1. polar orthorhombic (Pca21) Hf<sub>0.5</sub>Zr<sub>0.5</sub>O<sub>2</sub> with Ga on 3.12% of the cation sites and F on 1.56% of the anion sites, mechanically free, single Zr<sub>16</sub>Hf<sub>15</sub>GaO<sub>63</sub>F SQS, monodomain, long axis as 1, polarization as 3, sign of P taken from the fluorite reference: PBEsol (remark: not checked against measurements) e33 -1.49 C/m², e31 -1.77 C/m², e32 -1.61 C/m², e15 -0.33 C/m², e24 0.72 C/m²
2. w-Zn<sub>0.67</sub>Mg<sub>0.33</sub>O with 4.17% Se on the anion sublattice, fully relaxed, single Zn<sub>32</sub>Mg<sub>16</sub>O<sub>46</sub>Se<sub>2</sub> SQS, single domain: PBEsol (remark: not checked against measurements) e33 1.42 C/m², e31 -0.61 C/m², e15 -0.45 C/m², e<sub>31</sub>,eff of a substrate-clamped thin film -1.38 C/m²
3. polar orthorhombic (Pca21) HfO<sub>2</sub> with N on 1.56% of the anion sites and H on 1.56% of the anion sites, zero external stress, Hf<sub>32</sub>O<sub>62</sub>NH periodic cell, one domain, index 1 for the long axis and 3 for the polar axis, pointing along P relative to fluorite: LDA (remark: not checked against measurements) e33 -1.30 C/m², e31 -1.20 C/m², e32 -1.33 C/m², e15 -0.15 C/m², e24 0.66 C/m²
4. polar orthorhombic ZrO<sub>2</sub> (space group 29) with cation-site Ho at 6.25% and compensating O vacancies on 1.56% of the O sublattice, mechanically free, single Zr<sub>30</sub>Ho<sub>2</sub>O<sub>63</sub> SQS, monodomain, long axis as 1, polarization as 3, sign of P taken from the fluorite reference: HSE06 (remark: not checked against measurements) e33 -1.22 C/m², e31 -1.60 C/m², e32 -1.65 C/m², e15 -0.25 C/m², e24 0.62 C/m²
5. w-GaN with 4.17% As on the anion sublattice, Ga<sub>48</sub>N<sub>46</sub>As<sub>2</sub> supercell, zero stress, monodomain: r²SCAN+rVV10 (remark: not checked against measurements) e33 0.79 C/m², e31 -0.39 C/m², e15 -0.28 C/m², e<sub>31</sub>,eff of a substrate-clamped thin film -0.58 C/m²
6. Si,Ce-codoped polar orthorhombic HfO<sub>2</sub> (Pca2₁) with 3.12% Si and 3.12% Ce on the cation sites, mechanically free, single Hf<sub>30</sub>SiCeO<sub>64</sub> SQS, monodomain, long axis as 1, polarization as 3, sign of P taken from the fluorite reference: PBEsol (remark: not checked against measurements) e33 -1.50 C/m², e31 -1.87 C/m², e32 -1.47 C/m², e15 -0.34 C/m², e24 0.74 C/m²
7. polar orthorhombic (Pca21) HfO2 with Ba on 3.12% of the cation sites and Ta on 6.25% of the cation sites, stress-free, one quasi-random Hf29Ta2BaO64 cell, single domain, axis 1 the long one and 3 along the polarization as counted from fluorite: r²SCAN (remark: not checked against measurements) e33 -1.38 C/m², e31 -2.21 C/m², e32 -1.53 C/m², e15 -0.28 C/m², e24 0.72 C/m²
8. wurtzite Al0.67Sc0.33N with Mg on 2.08% of the cation sites and Si on 2.08% of the cation sites, stress-free, one quasi-random Al30Sc16SiMgN48 cell, single domain: PBEsol (remark: not checked against measurements) e33 2.67 C/m², e31 -0.75 C/m², e15 -0.25 C/m², e<sub>31</sub>,eff of a substrate-clamped thin film -2.65 C/m²
9. Y,Mo-codoped polar orthorhombic ZrO<sub>2</sub> (Pca2₁) with 6.25% Y and 3.12% Mo on the cation sites, mechanically free, single Zr<sub>29</sub>Y<sub>2</sub>MoO<sub>64</sub> SQS, monodomain, long axis as 1, polarization as 3, sign of P taken from the fluorite reference: HSE06 (remark: not checked against measurements) e33 -1.59 C/m², e31 -2.48 C/m², e32 -2.04 C/m², e15 -0.44 C/m², e24 0.53 C/m²